crystal; space group; case; theory; result
(11-20)-oriented hexagonal ZnTe surface; P6₃mc, no. 186; t_film = 6.4 Å; LDA; "average nearest-neighbor distance 2.553 angstrom; height difference between the highest and lowest nuclei in the film 4.558 angstrom; shortest nearest-neighbor distance 2.533 angstrom"
InGaSe2; R3m; -; PBE+D3(BJ); calculated smallest direct gap 0.325 eV
rock-salt BaO; Fm-3m; (001) surface, 5.5 Å film; rigid-ion Morse (force field); surface energy γ 0.58 J m⁻²
PtNi₃Al₄; R3, no. 146; -; PW91; near-Fermi-level density of states (DOS, window half-width ≈ 0.4 eV) 0.277 states/eV per atom